DFT results

According to r2SCAN, Ag5BiF8 (I-4) has a number of electrons in occupied 2p states per F atom of 5.7 and a band center ε_2p − E_VBM of occupied F states of -3.81 eV.
At the r2SCAN level, orthorhombic In3PdY2 (Pmm2) shows a number of electrons in occupied 5p states per In atom of 2.3 and a centre of gravity of the occupied In 5p states with respect to the Fermi energy of -2.64 eV.
According to r2SCAN, trigonal Ba3CdO9Te2 (P-3m1) has a number of electrons in occupied 5p states per Ba atom of 5.9, a centre of gravity of the occupied Ba 5p states with respect to the Fermi energy of -13.51 eV, a number of electrons in occupied 4d states per Cd atom of 9.9, a centre of gravity of the occupied Cd 4d states with respect to the Fermi energy of -9.12 eV, a number of electrons in occupied 5s states per Te atom of 1.1 and a centre of gravity of the occupied Te 5s states with respect to the Fermi energy of -10.11 eV.
At the r2SCAN level, HfPdIn5 (P4/mmm) shows a number of electrons in occupied 5p states per In atom of 2.0 and a centre of gravity of the occupied In 5p states with respect to the Fermi energy of -3.94 eV.
At the r²SCAN+rVV10 level, orthorhombic SnTe4U (Cmc2_1) shows a number of electrons in occupied 6d states per U atom of 2.6, a number of electrons in occupied 5f states per U atom of 2.9, a band center ε_5f − E_VBM of occupied U states of -0.74 eV, a number of electrons in occupied 5s states per Sn atom of 1.9, a band center ε_5s − E_VBM of occupied Sn states of -5.81 eV and a number of electrons in occupied 5p states per Sn atom of 2.0.
At the r2SCAN level, monoclinic Bi2O13P4 (C2/c) shows a number of electrons in occupied 6s states per Bi atom of 1.9, a band center ε_6s − E_VBM of occupied Bi states of -7.40 eV, a number of electrons in occupied 6p states per Bi atom of 1.2, a band center ε_6p − E_VBM of occupied Bi states of -4.45 eV, a number of electrons in occupied 3p states per P atom of 1.1 and a band center ε_3p − E_VBM of occupied P states of -5.56 eV.
According to r2SCAN, tetragonal Pd7Sn2Y (I4/mmm) has a number of electrons in occupied 5p states per Sn atom of 2.5 and a centre of gravity of the occupied Sn 5p states with respect to the Fermi energy of -3.56 eV.
According to r²SCAN+rVV10, monoclinic Ba6I3IrTe2 (C2/m) has a number of electrons in occupied 5p states per Ba atom of 6.0, a centre of gravity of the occupied Ba 5p states with respect to the Fermi energy of -14.74 eV, a number of electrons in occupied 5d states per Ir atom of 8.8, a centre of gravity of the occupied Ir 5d states with respect to the Fermi energy of -2.23 eV, a number of electrons in occupied 5s states per Te atom of 1.9 and a centre of gravity of the occupied Te 5s states with respect to the Fermi energy of -11.72 eV.